Calculated properties

| Formula | Case | Method | Remark | Transition-state level on the energy profile, with the gas-phase reactant as zero [eV] |
|---|---|---|---|---|
| the reaction Ru(cymene)(chd)* → Ru(cymene)* + chd* on Ru(0001) precovered with 5.0 O per nm² | 1.59 nm² cell, chd: 1,3-cyclohexadiene, cymene: p-cymene | RPBE//rev-vdW-DF2 | the barrier may be too high, as the path starts above the reactants' lowest state; the path may rise further; any barrier to entering the layer is left out; only an estimate, as no saddle converged | 2.77 |